Computed values

crystal  space group  case  theory  remark  result
3C-SiC  F4̄3m  In_C, defect charge +1, spin magnetic moment 2 μB  PBEsol (partly with r²SCAN force constants) + T-matrix  not checked against measurements; the defect's scattering is probably a little low; a charged defect's resonance can depend on the cell's size; leaves out scattering by the defect's spin or reorientation; rough, as its electronic state depends on the k-points  lowest resonant phonon-scattering frequency (sharp or broad, from the scattering phase shifts) 2.6 THz
rock-salt MgO  -  Hg_Mg, spin magnetic moments of 2 and 1 μB in charge states +2 and +1, respectively  HISS + one-dimensional multiphonon theory with HSE06 coupling  other routes probably dominate; depends on where the coupling is taken; such values missed their lab check badly, and real capture can be far faster  direct multiphonon capture cross-section at 300 K (hole capture at charge +1) 2.9e-21 cm²
trigonal Ta₂N  P3̄1m  helium trapped by the tantalum vacancy, He with 3 N in its coordination shell, energy to create the vacancy included, uptake from He gas, Ta removed to a pure Ta reservoir  RPBE on rescaled r²SCAN geometries  not checked against measurements  solution energy (without zero-point energy) 3.40 eV; solution energy (with zero-point energy from r2SCAN) 3.49 eV
O-deficient site (V_O) with added Cl close to the a-HfO₂/a-SiO₂ interface  -  within non-crystalline HfO₂, 0.3 Å from interface no. 1  hybrid DFT (HSE06)  one site in one model; a metastable level; this method missed its lab check  transition level above valence band of amorphous HfO2 (+1/0) 4.92 eV; transition level above valence band of amorphous HfO2 (0/-1) 2.83 eV
bare Ru(0001)  -  ordered monolayer of the phosphonic acid C10H6F17O3P (R-PO(OH)2 → RPO3H* + ½ H2, R = 1H,1H,2H,2H-perfluorodecyl), 2.65 molecules per nm², 1 per cell  optB88-vdW on rev-vdW-DF2 geometries  this kind of calculation missed its lab check; such changes were mostly too negative; noisy by about 0.05 eV  change in work function on coating -1.36 eV
the reaction cyclo[CH(SiI2)CHCHCHCH]* → cyclo[CH(SiI)CHCHCHCH]* + I* on Si-terminated ZrSi2(021) (axes c < a < b)  -  -  harmonic transition-state theory on RPBE//rev-vdW-DF2  the saddle is mainly another motion than the bond's breaking  log10 of the forward rate constant in s⁻¹ (200 °C) 13.0; log10 of the forward rate constant in s⁻¹ (300 °C) 13.0; log10 of the forward rate constant in s⁻¹ (400 °C) 13.0; log10 of the backward rate constant in s⁻¹ (300 °C, per site at unit coverages) 2.4
reaction Ni(iPr-amd)2* → Ni(iPr-amd)* + iPr-amd* on Ni/Si-terminated NiSi(111) precovered with 2.6 Si per nm²  -  1.54 nm² cell, iPr-amd: N,N'-diisopropylacetamidinate  RPBE//rev-vdW-DF2  the surface itself rearranges; the layer rearranges into a higher form than its reference, and a lower one may exist; the path may rise further; only an estimate, as no saddle converged  activation barrier from the adsorbed reactant 1.59 eV
missing As atom near the Al₂O₃/GaAs(001) interface, As-terminated on the GaAs side  -  0.7 Å deep in GaAs, measured from interface 1 (upper As-terminated (001) face of GaAs against Al₂O₃), 2 Al + 2 Ga neighbours  TASK  one site in one model; shallow levels aren't counted; includes a wider rearrangement of the stack; the defect moves or rebonds away from this site; the carrier is trapped on other atoms nearby  stable charge with the Fermi level at the VBM of GaAs 0.00 e; stable charge with the Fermi level at the CBM of GaAs -2 e
ZrSiO4  I41/amd  La on Zr's site next to a vacancy of O, charge +1  DFT (r2SCAN)  -  Bader charge of O (one atom 2.3 Å from the defect's centre) -1.50 e; Bader charge of O (mean over 2 atoms 2.5 Å from the defect's centre) -1.50 e; Bader charge of O (mean over 2 atoms 2.6 Å from the defect's centre) -1.49 e; Bader charge of Zr (one atom 3.0 Å from the defect's centre) 2.73 e; Bader charge of Si (one atom 3.1 Å from the defect's centre) 3.19 e; Bader charge of O (mean over 2 atoms 3.2 Å from the defect's centre) -1.49 e
lone Cs atom on a substrate-free pristine 1T-PtS₂ single layer  -  at the top of the penetration barrier  r²SCAN+rVV10  -  deformation energy of the sheet 8.84 eV
MgZnO₂ (Pmc2₁) with 12.5% Ge substitution for Zn (2.6×10²¹ cm⁻³)  -  ordered alloy host, neutral periodic dopants, undoped r2SCAN lattice kept, Wyckoff site symmetry m, no SOC  TASK on r²SCAN geometries  not checked against measurements; the host is distorted throughout the cell; another form is close in energy, and other methods may prefer it  shift of the valence band edge on doping (aligned at the host's cores) -0.038 eV; spectral weight kept by the valence band edge 67 %; share of the valence band edge on Ge 0.1 %
wurtzite AlN  -  Hᵢ–Sc_Al, charge 0, spin 1/2, about Cs symmetry, nucleus: N with 3 Al at 1.87 to 1.88 Å, 1 Sc at 2.11 Å and 1 H at 2.15 Å, 2.15 Å from the atom with the most spin  r²SCAN on HSE06 geometries  this charge is never the stable one  quadrupole coupling eQVzz/h of ¹⁴N -0.72 MHz; net spin on the atom (in its Voronoi cell) 0.067 electrons
orthorhombic Si₂CN₄  Aea2  Ru_Si  G0W0@r²SCAN + r²SCAN relaxation energies  less sure for a partly filled d or f shell; the carriers may be the host's own; a charge may not be stable; the host's gap may be too narrow; not converged with the cell's size; not checked against measurements  transition level above valence band (-1/-2) 5.23 eV
hexagonal La₂O₃, clean (0001) surface  -  ordered monolayer of the carboxylic acid C7H6O2 (R-COOH → RCOO* + H*, R = phenyl, H* on a surface anion), areal density 2.99 nm⁻², 2-molecule supercell  rev-vdW-DF2  this kind of calculation missed its lab check; such tilts were far too large; includes a rearrangement of the surface  mean tilt of the tails from the surface normal 45 degrees
vapor-phase conversion of HfF₄ and GeH₃ into HfF₃ and GeH₃F by an abstraction mechanism  -  -  transition-state theory with Eckart tunneling on CCSD(T)//ωB97X-D3(BJ)  not checked against measurements; strong spin-orbit coupling is left out; its basis overbinds saddles with such heavy atoms, so the barrier is probably too low  log10 of the rate constant in cm³ molecule⁻¹ s⁻¹ (100 °C, high-pressure limit) -27.8; log10 of the rate constant in cm³ molecule⁻¹ s⁻¹ (200 °C, high-pressure limit) -24.0; log10 of the rate constant in cm³ molecule⁻¹ s⁻¹ (300 °C, high-pressure limit) -21.8; log10 of the rate constant in cm³ molecule⁻¹ s⁻¹ (400 °C, high-pressure limit) -20.4
bare amorphous-InGaZnO₄ surface  -  loss peak (mostly the antisymmetric deformation of CH3 bonded to Al) in the infrared difference spectrum (after less before, reacting groups only, field normal to the surface, 20 cm-1 line width) of the step AlMe2* → AlMe* + Me* (earlier: AlMe3 monomer dissociates at its bond to Me), cell covering 1.2 square nanometres  r²SCAN+rVV10  such values missed their lab check in r2SCAN+rVV10; one small patch, and a learned potential made the glass; the product may have lower forms  harmonic wavenumber 1442 cm-1
tetragonal GeO₂  -  V_O–As_Ge, charge 0, spin 1/2, about Cs symmetry, nucleus: Ge with 5 O at 1.87 to 1.96 Å, with the most spin  hybrid DFT (HSE06)  this charge is never the stable one; the isotropic part lacks core polarization  principal ⁷³Ge hyperfine value (smallest in size) -702 MHz; principal ⁷³Ge hyperfine value (middle in size) -703 MHz; principal ⁷³Ge hyperfine value (largest in size) -741 MHz
Ti(N(CH3)2)2Cl2 adsorbed on Si-terminated C54-TiSi2(111) precovered with 8.8 Cl per nm²  -  1.36 nm² of surface per periodic cell  RPBE//rev-vdW-DF2  the same calculation in rev-vdW-DF2 missed its lab check on clean surfaces; the surface itself rearranges; the layer rearranges into a lower form than its reference; the search may have missed a lower arrangement of the layer; may include a further rebuilding of the surface  adsorption energy (negative if bound) 0.39 eV
cubic Ni₃Si  Pm3̄m  Brᵢ migration, ground state Br on a Si site with the Si atom pushed out, 1 bar Br₂, dilute limit, no compound formation  r²SCAN + harmonic transition-state theory  not checked against measurements; the small cell strains the interstitial, raising its energy; the small cell strains the saddle, raising its energy; one saddle of the network is mostly a move of host atoms, with an assumed prefactor; reaching this path from the most stable site may cost more  log10 of the permeability in atoms/(m s) (100 °C) -97.5; log10 of the permeability in atoms/(m s) (400 °C) -46.3; log10 of the permeability in atoms/(m s) (800 °C) -22.5
(101) surface of α-cristobalite SiO₂ with a single-silanol density of 4.9 nm⁻²  -  C atom (in C3H9OSi; bonded to 3 H and Si; one of 2 alike) of the adsorbed product of the step O-SiMe3* + H2O2 → O-SiMe2(OMe)* + H2O (earlier: SiMe3(NMe2) binds at O-H and loses NMe2 as HNMe2), at a coverage of 0.61/nm²  r²SCAN ΔSCF on r²SCAN+rVV10 geometries  not checked against measurements; the product may have lower forms  core-level C 1s binding-energy shift (relative to C bonded to 3 H and Si in gaseous SiMe3(NMe2)) 0.20 eV
α-Al₂O₃  -  Cuᵢ–Ca_Al, charge -1, spin 1/2, about C3 symmetry, nucleus: O with 4 Al at 1.80 to 2.00 Å, 4.42 Å from the atom with the most spin, mean of 3 alike  r²SCAN on HSE06 geometries  this charge is never the stable one; the sign means little, as η is near 1  quadrupole coupling eQVzz/h of ¹⁷O -2.10 MHz
the gas-phase ligand exchange Ru(EtCp)(dmpd) + AlCl3 → Ru(EtCp)Cl + Al(dmpd)Cl2  -  dmpd: 2,4-dimethylpentadienyl  transition-state theory with Eckart tunneling on ωB97M-V//ωB97X-D3(BJ)  not checked against measurements; in ωB97M-V at 300 °C it's limited by the products' separation, so only an upper bound; overstated, as the saddle lies below the reactants; the pair may be trapped as a complex  log10 of the rate constant in cm³ molecule⁻¹ s⁻¹ (100 °C, high-pressure limit) -30.8; log10 of the rate constant in cm³ molecule⁻¹ s⁻¹ (200 °C, high-pressure limit) -25.9; log10 of the rate constant in cm³ molecule⁻¹ s⁻¹ (300 °C, high-pressure limit) -22.7; log10 of the rate constant in cm³ molecule⁻¹ s⁻¹ (400 °C, high-pressure limit) -20.4
interstitial O defect in the near-interface region of model 3 of the SiO₂/Si(001) stack  -  0.1 Å into Si from interface 1, 2 Si bonds at q = 0, 2 Si bonds at q = -2  hybrid DFT (HSE06)  one site in one model; one charge is only metastable; its rebonding leaves an atom further out short of a bond; this method missed its lab check; includes rebonding  mass-weighted displacement ΔQ between the charge states (0/-2) 12.8 amu^½ Å
zinc-blende ZnS  F-43m  P on S's site, charge -1, Td symmetry, local vibrational mode: the 2nd highest of 2, mostly of atoms other than the defect's P, in a phonon gap  RPBE at r²SCAN's lattice  its lab check passed, but had no case like this  harmonic wavenumber (64-site cell, one k-point) 224 cm-1